Calculated properties

When SiMe3(NMe2) adsorbed on bare diamond(100), with symmetric dimers (2×1) (coverage 0.99 per nm², reacted: split into SiC4H12N (on C) and CH3 (on C), 1 Si-C bond opened) is calculated with ωB97M-V//r²SCAN+rVV10 (remark: the same calculation in r2SCAN+rVV10 missed its lab check; other products may be lower), the ΔE_ads, reactive, from the gas phase (exothermic < 0) is -3.73 eV.
When the reaction Rh(cyclo[CCH2CH2CHCHCH2CH2CH])(Cp)* → Rh(Cp)* + cyclo[CCH2CH2CHCHCH2CH2CH]* on Rh(100) is calculated with rev-vdW-DF2 (remark: this method puts whole depositions too far uphill; an adsorbate's ring lies on the surface, and has nearly left its metal), the ΔrE for separately adsorbed species is -0.03 eV.